Simulation summary

We ran r2SCAN+rVV10 on HfO2:Ti (Pca2₁, Ti on 6.25% of cation sites) ((001) film, biaxial strain ε = -1%, one quasi-random cation arrangement in a Hf30Ti2O64 cell) and found that its mean Bader charge of Ti is 2.36 e, its mean Bader charge of Hf is 2.73 e and its mean Bader charge of O is -1.35 e.

When perovskite-type SrTiO3 (film orientation: (111), biaxial strain: 0%, SG: P-1, axes: pseudocubic, a ≤ b ≤ c) is calculated with DFT-LDA (remark: not checked against measurements; functionals disagree on whether it's polar; omits the quantum motion that keeps real SrTiO3 non-polar), the ionic polarization from formal charges is 0.0 μC/cm².

We ran rev-vdW-DF2 on the reaction RuH2(PF3)4* → RuH2(PF3)3* + PF3* on Ru(0001) precovered with 5.7 CO per nm² (1.59 nm² cell) (remark: this method missed its lab check on clean surfaces' barriers; it may split as it lands; further bonds break past the saddle) and found that its activation barrier from the adsorbed reactant is 0.07 eV.

We ran rev-vdW-DF2 on the SiF2I2 adsorbate on the Ni/Si-terminated NiSi(111) facet and found that its F-Si bond length within the adsorbate is 1.59 Å and its longest Si-I bond length within the adsorbate is 2.46 Å.

We ran rev-vdW-DF2 on the band of the symmetric N-H stretch of weakly hydrogen-bonded NH2 bonded to Al and Hf (one mode per cell) at the reacting site after the step N-H* + Hf(NMe2)4 → N-Hf(NMe2)3* + HNMe2 on AlN(10-10), with one NH2 on each top Al and one H on each top N (0.9 nm² cell) (remark: the product may have lower forms) and found that its harmonic wavenumber is 3252 cm-1.

When rearranged OH-terminated amorphous Al2O3 after adsorption of 3.6 HF/nm² (1.11 nm² supercell) is calculated with r2SCAN+rVV10 (remark: a rebuilt layer, which a real surface needn't reach; one patch of a glass that a learned potential made), the number of broken back bonds in the cell is 3.

When substitutional Ag solute on the Al site at a coherent (111) twin boundary in Al in Fm-3m (vs. its position in the bulk host) is calculated with r2SCAN (VASP) (remark: not checked against measurements), the site energy (0.0 Å from the fault's middle, in hexagonal stacking) is -0.006 eV, the site energy (2.3 Å from the fault's middle, in cubic stacking) is 0.040 eV, the site energy (4.6 Å from the fault's middle, in cubic stacking) is -0.011 eV and the site energy (6.9 Å from the fault's middle, in cubic stacking) is -0.002 eV.

When an O atom (bonded to 1 In and 2 Ga at 1.92 to 2.14 Å) in amorphous In-Ga-Zn oxide (In:Ga:Zn = 2:2:1) (defect-free, quenched sample 6) is calculated with LAK on r2SCAN geometries (remark: such values missed their lab check; a learned potential made the glass), the quadrupole coupling C_Q of ¹⁷O is 5.35 MHz.

When the gas-phase dissociative ionization e⁻ + CuHF → CuF⁺ + H + 2 e⁻ is calculated with ωB97M-V//ωB97X-D3(BJ) (remark: not checked against measurements), the thermochemical threshold energy at 0 K is 12.25 eV.

We ran TASK on L21 Ni2NbAl (remark: not checked against measurements; the lattice has imaginary phonons at 295 K in one or more functionals) and found that its ballistic conductance per area (across the (001) plane) is 0.563 ×10¹⁵ S/m², its ballistic conductance per area (across the (110) plane) is 0.594 ×10¹⁵ S/m², its ballistic conductance per area (across the (111) plane) is 0.620 ×10¹⁵ S/m² and its ballistic conductance per area (mean over all planes) is 0.596 ×10¹⁵ S/m².

We ran HSE06 on r2SCAN geometries on an In atom (bonded to 5 O and 1 H; to 6 O without the defect; 2.18 Å from the defect) at an O vacancy holding one H (charge +1; as H on metal; the missing O was bonded to 3 In and 1 Zn; nearest metals In at 1.9 Å, In at 2.2 Å, In at 2.3 Å, Ga at 3.5 Å and Zn at 3.5 Å) in a-In–Ga–Zn–O with cation ratio In:Ga:Zn = 2:1:1 (remark: such values missed their lab check, which had only other elements; a learned potential made the glass; includes a lasting rearrangement of the glass) and found that its quadrupole coupling C_Q of ¹¹⁵In is 123 MHz.

We ran LDA + Kubo-Greenwood on PBEsol geometries on Ru lattice sites left vacant at random in RuAl in Pm-3m (12% of Ru sites, equivalent to 6.1 per 100 total lattice sites, no thermal vibrations, isotropic average) (remark: not checked against measurements) and found that its residual resistivity is 41.7 μΩ cm and its residual resistivity per defect concentration is 6.8 μΩ cm per % of sites.

We ran r2SCAN + Boltzmann transport with a constant relaxation time on Ba2Mg3Si4 in C2/m (r2SCAN-relaxed structure, b < a < c) (remark: this method missed its lab check on Hall coefficients for a constant mean free path; a component's sign depends on the scattering that is assumed) and found that its ordinary weak-field Hall coefficient at 295 K (negative if electron-like) (averaged over directions) is 37.5 ×10⁻¹⁰ m³/C.

We ran PBEsol on HSE06 geometries on an In_Si center in diamond cubic Si in Fd-3m (charge 0, spin 1/2, about Cs symmetry, nucleus: Si with 4 Si at 2.33 to 2.36 Å, 2.33 Å from the atom with the most spin) (remark: the cell is far too small for this state) and found that its net spin on the atom (in its Voronoi cell) is 0.013 electrons.

When anatase TiO2 with 1 Ca for Ti and 1 O vacancy in 12 formula units (lowest arrangement found, stress-free, space group Cm, the ideal anatase cell's axes a ≤ b, single domain at 0 K and fixed strain) is calculated with DFT (PBEsol) (remark: the same calculation in r2SCAN+rVV10 missed its lab check), the mean static permittivity is 42.7, the static permittivity along a is 41.9, the static permittivity along b is 61.8 and the static permittivity along c is 24.4.

When interstitial O next to interstitial O in alpha-quartz SiO2 in P3221 (charge 0, spin 1, about C1 symmetry, nucleus: O with 2 Si at 1.62 Å, 2.78 Å from the atom with the most spin) is calculated with r2SCAN on HSE06 geometries, the quadrupole coupling eQVzz/h of ¹⁷O is -5.40 MHz and the net spin on the atom (in its Voronoi cell) is 0.006 electrons.

When SrIn4 in I4/mmm (relaxed using the r2SCAN functional) is calculated with LAK + Boltzmann transport with a constant relaxation time (remark: the same calculation in r2SCAN missed its lab check on Hall coefficients for a constant mean free path; so anisotropic that a polycrystal's value can lie far from the mean), the ordinary weak-field Hall coefficient at 295 K (negative if electron-like) (field along a) is 2.79 ×10⁻¹⁰ m³/C, the ordinary weak-field Hall coefficient at 295 K (negative if electron-like) (field along c) is 8.15 ×10⁻¹⁰ m³/C and the ordinary weak-field Hall coefficient at 295 K (negative if electron-like) (averaged over directions) is 4.58 ×10⁻¹⁰ m³/C.

We ran ωB97M-V/SMD//B3LYP-D4 on the third intermediate in the aqueous cleavage of the Si-N bond of Si(NH2)2F-NHSiH3 (a cluster model of silicon nitride) by water (1 further explicit water, in pure water, associative path; at this point: adduct) and found that its Si-N Wiberg bond order (bond to the leaving group) is 0.38, its intrinsic atomic orbital charge on the central Si is 1.80 e, its intrinsic atomic orbital charge on the leaving N is -0.94 e and its Si-O Wiberg bond order (new bond) is 0.95.

When the reaction Mo(NtBu)2(NMe2)2 → Mo(NtBu)2(NMe2)* + NMe2* (Mo(NtBu)2(NMe2)2 = bis(tert-butylimido)bis(dimethylamido)molybdenum) at a full inhibitor layer of aniline (bound by aniline → C6H6N* + ½ H2; 4.5 per nm²) on pristine TiN(100) (supercell area 1.78 nm², p_gas = 10 Pa) is calculated with transition-state theory on r2SCAN+rVV10 (remark: not checked against measurements; from a constrained structure, not a true saddle; its electronic state is in doubt; the final products' energy is unknown; with estimated vibrations), the log10 of the net rate per site in s⁻¹, ignoring competing reactions (150 °C) is -64.6, the log10 of the net rate per site in s⁻¹, ignoring competing reactions (250 °C) is -53.7 and the log10 of the net rate per site in s⁻¹, ignoring competing reactions (350 °C) is -46.2.

When the etch step *WO + *Cl → WOCl(g) (the W is an adatom, and takes Cl from the terrace) on W(110) with 3.5 Cl per nm² on its terrace (1.13 nm² cell) is calculated with r2SCAN+rVV10 (remark: not checked against measurements), the reaction energy (to the adsorbed products, before desorption) is -0.78 eV and the reaction energy (to the adsorbed product in its lowest form found) is -0.86 eV.

We ran scalar-relativistic MP2 on the Fe + In system (two neutral atoms in free space) (lowest state identified, atoms colliding head-on, vs. initial relative kinetic energy) (remark: not checked against measurements; less sure, as one determinant describes the pair poorly; far from CCSD(T), as second order isn't enough) and found that its distance of closest approach (at 30 eV) is 1.364 Å.

When the V_Si-V_N associate in Si2N2O in Cmc2_1 (charge +1, spin 1, about C1 symmetry, nucleus: O with 2 Si at 1.62 to 1.63 Å, 2.62 Å from the atom with the most spin) is calculated with r2SCAN on HSE06 geometries, the quadrupole coupling eQVzz/h of ¹⁷O is -4.95 MHz and the net spin on the atom (in its Voronoi cell) is 0.047 electrons.

When a Si dangling bond with two Ge back bonds and one O back bond near the interface between a HfO2/SiO2 stack and Si0.75Ge0.25(001) strained to the Si lattice constant (0.4 Å into the Si0.75Ge0.25 from interface 4, the lower (001) face of Si0.75Ge0.25 against SiO2, total charge 0, reaction: Si• + H2O → Si-OH + H) is calculated with HSE06 hybrid DFT (remark: one path at one site in one model; the molecule starts bonded to another atom; the released atom ends up bonded, not free; not checked against measurements), the energy of the initial state relative to the neutral dangling bond alone and H2O in the gas is -1.16 eV.

We ran ωB97M-V/SMD//B3LYP-D4 with no outer waters on aqueous-phase [Hf(C2O4)(H2O)6]2+ (square antiprismatic, singlet, ligand bound by 2 carboxyl O; ligand, in any protonation state: oxalate) and found that its intrinsic atomic orbital charge on Hf is 1.84 e, its intrinsic atomic orbital charge on the oxalate ligand is -1.26 e, its mean intrinsic atomic orbital charge per water ligand is 0.24 e and its intrinsic atomic orbital charge on the most positive H is 0.452 e.